Calculated properties

[r²SCAN+rVV10] Ca2BeAsP (C2/m): bulk modulus B = 63 GPa
[r²SCAN] V4S9Br4 (P4/nmm): bulk modulus B = 11 GPa
[r²SCAN] La3YO6 (Ia-3): bulk modulus B = 123 GPa
[r²SCAN+rVV10] Sc4S3 (Cmmm): bulk modulus B = 96 GPa
[r²SCAN] Zr3Co2Ge3 (Cmcm): bulk modulus B = 148 GPa
[r²SCAN] Tl2PbBi (P4mm): bulk modulus B = 30 GPa
[r²SCAN] ThAu2Si2 (I4/mmm): bulk modulus B = 137 GPa
[r²SCAN+rVV10] hexagonal tungsten disilicide (P6222): bulk modulus B = 241 GPa; vs experiment: WSi2 (I4/mmm): bulk modulus = 222 GPa